## HfO2/Si(001) interface, Si atom (bonded to 1 B at 2.08 Å and 3 Si at 2.32 to 2.37 Å; bonded to the added B; 1.9 Å into the Si from the interface) at a Si dangling bond (backed by two Si and one O) with B in place of the Si (charge 0; 0.9 Å into the Si from the interface) in a stack
PBEsol ΔSCF on HSE06 geometries results
remark: atoms' shifts narrowly missed their lab check; one small model of the interface; the frozen core made Si's shifts 12% too large in test molecules
ΔBE (Si 2p, same atom, with defect minus without): -0.04 eV
Si 2p chemical shift due to initial-state effects, relative to the same atom in the defect-free system: -0.05 eV
screening part of the defect-induced Si 2p core-level shift (same atom, with vs. without the defect): 0.01 eV